Task: estimate the r2SCAN result for CaO (Fm-3m) (in shear on (001) along [110], other stresses relaxed).
Answer: strain energy at 21% shear strain 136.2 meV atom⁻¹, strain energy at 24.5% shear strain 177.7 meV atom⁻¹, strain energy at 28% shear strain 220.6 meV atom⁻¹ and strain energy at 31.5% shear strain 263.2 meV atom⁻¹

Q: What does r2SCAN give for indium(III) arsenide (F-43m) ((110) biaxial tension, equal in-plane strains, zero out-of-plane normal stress)?
A: The E_strain at 12% biaxial strain is 238.6 meV atom⁻¹, the E_strain at 14% biaxial strain is 309.9 meV atom⁻¹, the E_strain at 16% biaxial strain is 385.0 meV atom⁻¹, the E_strain at 18% biaxial strain is 462.3 meV atom⁻¹, the E_strain at 20% biaxial strain is 540.3 meV atom⁻¹ and the E_strain at 22% biaxial strain is 617.7 meV atom⁻¹.

Task: estimate the r2SCAN result for platinum (Fm-3m) (shear plane (110), shear direction [1-10], remaining stresses zero) (remark: a lower, probably false magnetic state was set aside; past the first instability in r2SCAN).
Answer: strain energy at 7% shear strain 9.2 meV atom⁻¹, strain energy at 10.5% shear strain 18.4 meV atom⁻¹, strain energy at 14% shear strain 28.7 meV atom⁻¹, strain energy at 17.5% shear strain 40.5 meV atom⁻¹, strain energy at 19.2% shear strain 47.2 meV atom⁻¹ and strain energy at 20.1% shear strain 50.7 meV atom⁻¹

Task: estimate the r²SCAN+rVV10 result for tungsten diselenide (P6₃/mmc) (2H polytype, pure shear stress on the (10-10) plane in the [-12-10] direction).
Answer: strain energy at 21% shear strain 180.9 meV atom⁻¹ and strain energy at 24.5% shear strain 226.7 meV atom⁻¹

Q: What does r2SCAN give for an ordered substitutional alloy with Te occupying 1/16 of the Si sites in silicon (Fd-3m) (neutral Si₁₅Te supercell, space group R3m, uniaxial tension along [111], all other stress components relaxed) (remark: the cell distorts with no load, and only one orientation of that was followed; a metastable form, as the cell has a lower one with no load)?
A: The strain energy at 15% tensile strain is 182.9 meV atom⁻¹, the strain energy at 16.2% tensile strain is 208.0 meV atom⁻¹, the strain energy at 16.9% tensile strain is 220.5 meV atom⁻¹, the strain energy at 17.2% tensile strain is 226.6 meV atom⁻¹ and the strain energy at 17.5% tensile strain is 232.4 meV atom⁻¹.

Q: What does r2SCAN give for titanium disilicide (P6₂22) (C40 phase, under uniaxial tensile stress along [2-1-10])?
A: The strain energy at 1% tensile strain is 1.4 meV atom⁻¹, the strain energy at 2.5% tensile strain is 8.4 meV atom⁻¹, the strain energy at 5% tensile strain is 31.6 meV atom⁻¹, the strain energy at 7.5% tensile strain is 66.6 meV atom⁻¹, the strain energy at 10% tensile strain is 110.5 meV atom⁻¹ and the strain energy at 12.5% tensile strain is 160.4 meV atom⁻¹.

Q: What does r2SCAN give for gallium antimonide (F-43m) (shear plane (111), shear direction [1-10], remaining stresses zero)?
A: The strain energy at 21% shear strain is 101.6 meV atom⁻¹, the strain energy at 24.5% shear strain is 132.0 meV atom⁻¹, the strain energy at 28% shear strain is 163.5 meV atom⁻¹, the strain energy at 31.5% shear strain is 195.2 meV atom⁻¹ and the strain energy at 35% shear strain is 225.7 meV atom⁻¹.

Task: estimate the r2SCAN result for yttria (Ia-3) (bixbyite-type, [110] tensile loading, all other stress components relaxed).
Answer: strain energy at 15% tensile strain 143.2 meV atom⁻¹, strain energy at 17.5% tensile strain 183.2 meV atom⁻¹ and strain energy at 20% tensile strain 222.4 meV atom⁻¹